Computed values

When an O self-interstitial in cubic MgO in Fm-3m (charge -1, spin 1/2, about D3d symmetry, nucleus: O with 3 Mg at 1.85 Å and 1 O at 1.88 Å, part of the defect and with the most spin, mean of 2 alike) is calculated with r2SCAN on HSE06 geometries (remark: this charge is never the stable one), the nuclear quadrupole coupling constant of ¹⁷O is -6.98 MHz and the site spin magnetisation (Voronoi-cell integration) is 0.463 electrons.
We ran r2SCAN on HSE06 geometries on interstitial H next to interstitial H in monoclinic HfO2 in P21/c (charge -1, spin 1/2, about Ci symmetry, nucleus: O with 4 Hf at 2.13 to 2.28 Å, 2.73 Å from the atom with the most spin, mean of 2 alike) (remark: this charge is never the stable one) and found that its nuclear quadrupole coupling constant of ¹⁷O is 0.72 MHz and its site spin magnetisation (Voronoi-cell integration) is 0.023 electrons.
When the Al vacancy in theta-Al<sub>2</sub>O<sub>3</sub> (charge +1, spin 1, on the Al site with 4 O at a mean 1.77 Å, about C1 symmetry, nucleus: O with 1 O at 1.32 Å and 1 Al at 2.07 Å, 6.5 Å from the atom with the most spin) is calculated with r2SCAN on HSE06 geometries (remark: the state is in doubt), the nuclear quadrupole coupling constant of ¹⁷O is 16.1 MHz and the site spin magnetisation (Voronoi-cell integration) is 0.553 electrons.
When a pair made of an O self-interstitial and an O self-interstitial in monoclinic ZrHfO<sub>4</sub> in Pc (polar orthorhombic phase, Hf and Zr in alternate (001) planes, charge +1, spin 1/2, about C1 symmetry, nucleus: O with 1 O at 1.32 Å, 1 Zr at 2.18 Å and 1 Hf at 2.19 Å, part of the defect and with the most spin) is calculated with DD-PBE0 on HSE06 geometries (remark: this charge is never the stable one; the sign means little, as η is near 1), the nuclear quadrupole coupling constant of ¹⁷O is 12.8 MHz.
We ran r2SCAN on HSE06 geometries on Si on Ga's site next to interstitial O in beta-Ga2O3 in C2/m (charge 0, spin 1/2, on the Ga site with 4 O at a mean 1.84 Å, about C1 symmetry, nucleus: O with 3 Ga at 1.84 to 1.93 Å, 2.18 Å from the atom with the most spin) (remark: this charge is never the stable one) and found that its nuclear quadrupole coupling constant of ¹⁷O is 4.47 MHz and its site spin magnetisation (Voronoi-cell integration) is 0.123 electrons.
We ran r2SCAN on HSE06 geometries on Co on the Zn site in wurtzite ZnO in P6<sub>3</sub>mc (charge +1, spin 2, about Cs symmetry, nucleus: O with 1 Co at 1.89 Å and 3 Zn at 2.02 to 2.03 Å, 1.89 Å from the atom with the most spin, mean of 3 alike) (remark: the sign means little, as η is near 1) and found that its nuclear quadrupole coupling constant of ¹⁷O is 1.15 MHz.
When a pair made of a Cu interstitial defect and N on the O site in quartz (SiO<sub>2</sub>) in P3<sub>2</sub>21 (charge +1, spin 1/2, about C1 symmetry, nucleus: O with 2 Si at 1.63 to 1.67 Å and 1 Cu at 2.31 Å, 2.31 Å from the atom with the most spin) is calculated with r2SCAN on HSE06 geometries, the nuclear quadrupole coupling constant of ¹⁷O is -4.54 MHz and the site spin magnetisation (Voronoi-cell integration) is 0.043 electrons.
When Zn on Ga's site in InGaZnO4 in P2/m (Ga and Zn ordered in rows, charge 0, spin 1/2, about Cs symmetry, nucleus: O with 3 Zn at 1.98 to 1.99 Å and 1 Ga at 2.00 Å, 2.62 Å from the atom with the most spin) is calculated with r2SCAN on HSE06 geometries, the nuclear quadrupole coupling constant of ¹⁷O is -2.20 MHz and the site spin magnetisation (Voronoi-cell integration) is 0.096 electrons.
When Mg on In's site in bixbyite In2O3 in Ia-3 (charge +1, spin 1, on the In site with 6 O at a mean 2.19 Å, about C1 symmetry, nucleus: O with 1 Mg at 2.06 Å and 2 In at 2.26 to 2.28 Å, 3.08 Å from the atom with the most spin) is calculated with r2SCAN on HSE06 geometries (remark: a lower, rearranged state exists), the nuclear quadrupole coupling constant of ¹⁷O is -9.80 MHz and the site spin magnetisation (Voronoi-cell integration) is 0.608 electrons.
When a vacancy of O next to a vacancy of O in HfSiO4 in I41/amd (charge -1, spin 1/2, about C1 symmetry, nucleus: O with 1 Si at 1.70 Å and 2 Hf at 2.09 to 2.22 Å, 4.15 Å from the atom with the most spin) is calculated with r2SCAN on HSE06 geometries (remark: this charge is never the stable one), the nuclear quadrupole coupling constant of ¹⁷O is -2.88 MHz and the site spin magnetisation (Voronoi-cell integration) is 0.013 electrons.
When a pair made of an O interstitial defect and a monovacancy in diamond cubic Si in Fd-3m (charge -1, spin 1/2, about C2v symmetry, nucleus: O with 2 Si at 1.68 Å, part of the defect, 3.05 Å from the atom with the most spin) is calculated with r2SCAN on HSE06 geometries, the nuclear quadrupole coupling constant of ¹⁷O is -6.62 MHz and the site spin magnetisation (Voronoi-cell integration) is 0.025 electrons.
When O on As's site in zinc-blende GaAs in F-43m (charge 0, spin 1/2, about C3v symmetry, nucleus: O with 3 Ga at 2.01 Å, part of the defect, 3.03 Å from the atom with the most spin) is calculated with r2SCAN on HSE06 geometries (remark: this charge is never the stable one), the nuclear quadrupole coupling constant of ¹⁷O is 6.82 MHz and the site spin magnetisation (Voronoi-cell integration) is 0.085 electrons.
When a pair made of a monovacancy and substitutional O in cubic diamond (C) (charge -1, spin 3/2, about Cs symmetry, nucleus: O with 2 C at 1.42 Å, part of the defect, 2.05 Å from the atom with the most spin) is calculated with r2SCAN on HSE06 geometries (remark: the ground state is unsure), the nuclear quadrupole coupling constant of ¹⁷O is -12.0 MHz and the site spin magnetisation (Voronoi-cell integration) is 0.130 electrons.
When a pair made of a H interstitial defect and a H interstitial defect in rutile (TiO<sub>2</sub>) (charge +1, spin 1/2, about C1 symmetry, nucleus: O with 3 Ti at 1.87 to 2.03 Å, 2.03 Å from the atom with the most spin) is calculated with HSE06 hybrid DFT (remark: this charge is never the stable one; the sign means little, as η is near 1), the nuclear quadrupole coupling constant of ¹⁷O is 1.34 MHz and the η<sub>EFG</sub> is 0.97.
We ran HSE06 hybrid DFT on a pair made of the O vacancy and the O vacancy in A-La<sub>2</sub>O<sub>3</sub> (charge -3, spin 3/2, on the O site with 4 La at a mean 2.39 Å and the O site with 4 La at a mean 2.39 Å, about C2h symmetry, nucleus: O with 4 La at 2.35 to 2.45 Å, 4.59 Å from the atom with the most spin, mean of 2 alike) (remark: the ground state is unsure; the sign means little, as η is near 1) and found that its nuclear quadrupole coupling constant of ¹⁷O is -0.66 MHz and its η<sub>EFG</sub> is 0.91.
We ran r2SCAN on HSE06 geometries on the O vacancy in monoclinic ZrO<sub>2</sub> (charge +1, spin 1/2, on the O site with 3 Zr at a mean 2.09 Å, about C1 symmetry, nucleus: O with 4 Zr at 2.13 to 2.31 Å, 6.09 Å from the atom with the most spin) and found that its nuclear quadrupole coupling constant of ¹⁷O is -0.96 MHz and its site spin magnetisation (Voronoi-cell integration) is 0.011 electrons.
When the Sn vacancy in tetragonal rutile SnO<sub>2</sub> (charge -2, spin 1, about Ci symmetry, nucleus: O with 2 Sn at 2.07 to 2.10 Å, with the most spin, mean of 2 alike) is calculated with r2SCAN on HSE06 geometries (remark: this charge is never the stable one), the nuclear quadrupole coupling constant of ¹⁷O is -12.9 MHz and the site spin magnetisation (Voronoi-cell integration) is 0.849 electrons.
We ran r2SCAN on HSE06 geometries on Al on the Ti site in antiferrodistortive TiSrO<sub>3</sub> (charge +1, spin 1, about C1 symmetry, nucleus: O with 1 Al at 1.87 Å, 1 Ti at 2.04 Å and 4 Sr at 2.76 to 2.81 Å, 2.58 Å from the atom with the most spin) (remark: some of the distortion may be the host's own) and found that its nuclear quadrupole coupling constant of ¹⁷O is -1.27 MHz and its site spin magnetisation (Voronoi-cell integration) is 0.257 electrons.
When N on the O site in rutile GeO<sub>2</sub> (charge +2, spin 1/2, about C1 symmetry, nucleus: O with 3 Ge at 1.84 to 1.90 Å, 2.47 Å from the atom with the most spin) is calculated with r2SCAN on HSE06 geometries (remark: this charge is never the stable one), the nuclear quadrupole coupling constant of ¹⁷O is 7.56 MHz and the site spin magnetisation (Voronoi-cell integration) is 0.015 electrons.